Q: What does r2SCAN+rVV10//rev-vdW-DF2 give for MoF5 adsorbed on Mo(110) with a precoverage of 10.7 CO nm⁻² (1.12 nm² of surface per periodic cell) (remark: the same calculation in rev-vdW-DF2 missed its lab check on clean surfaces; an adsorbed state may be short-lived; it may split as it lands; it binds differently on the clean surface)?
A: The E_ads − E_ads(clean surface), positive if weaker is 2.72 eV.

Task: estimate the optB88-vdW//rev-vdW-DF2 result for CH3OH adsorbed on Ru(0001) precovered with 5.9 C2H5 per nm² (1.02 nm² cell) (remark: the same calculation in rev-vdW-DF2 missed its lab check on clean surfaces; it binds differently on the clean surface).
Answer: E_ads − E_ads(clean surface), positive if weaker 0.39 eV